DFT results

formula	symmetry	theory	E_f [eV per atom]
Cu1 In4 Ir4	Imm2	r²SCAN	-0.04